Calculated properties

When Si on B's site next to a vacancy of N in BN [F-43m] (charge +1, spin 1/2, about Cs symmetry, nucleus: N with 3 B at 1.55 to 1.58 Å and 1 Si at 1.81 Å, 2.97 Å from the atom with the most spin, mean of 2 alike) is calculated with r2SCAN on HSE06 geometries (remark: in a test radical the isotropic part was over 25% off the all-electron value), the isotropic part of the nitrogen-14 hyperfine tensor is 10.3 MHz and the nitrogen-14 anisotropic hyperfine parameter (A∥ − a)/2 is 1.40 MHz. When Be incorporated on the Al sublattice next to Zn incorporated on the Al sublattice (Be_Al–Zn_Al) in AlN (charge -1, spin 1/2, about Cs symmetry, nucleus: N with 1 Be at 1.84 Å and 3 Al at 1.87 Å, 2.78 Å from the atom with the most spin) is calculated with PBEsol on HSE06 geometries, the isotropic part of the nitrogen-14 hyperfine tensor is 8.79 MHz, the nitrogen-14 anisotropic hyperfine parameter (A∥ − a)/2 is 5.54 MHz, the quadrupolar coupling constant C_Q for nitrogen-14 is 0.95 MHz and the Voronoi atomic spin population ρ is 0.111 electrons. We ran r2SCAN on HSE06 geometries on F on N's site next to Mn on Ga's site in wurtzite GaN [P63mc] (charge +1, spin 5/2, about Cs symmetry, nucleus: N with 3 Ga at 1.90 to 1.92 Å and 1 Mn at 2.03 Å, 2.03 Å from the atom with the most spin) (remark: in a test radical the isotropic part was over 25% off the all-electron value) and found that its isotropic part of the nitrogen-14 hyperfine tensor is 1.74 MHz and its nitrogen-14 anisotropic hyperfine parameter (A∥ − a)/2 is 0.33 MHz. We ran PBEsol on HSE06 geometries on Hf incorporated on the Si sublattice next to antisite Si on the N sublattice (Hf_Si–Si_N) in beta-Si3N4 [P63/m] (charge 0, spin 1/2, on the N site with 3 Si at a mean 1.74 Å, about C1 symmetry, nucleus: N with 3 Si at 1.71 to 1.72 Å, 3.87 Å from the atom with the most spin) and found that its isotropic part of the nitrogen-14 hyperfine tensor is 12.1 MHz, its nitrogen-14 anisotropic hyperfine parameter (A∥ − a)/2 is 1.16 MHz, its quadrupolar coupling constant C_Q for nitrogen-14 is -2.01 MHz and its Voronoi atomic spin population ρ is 0.024 electrons.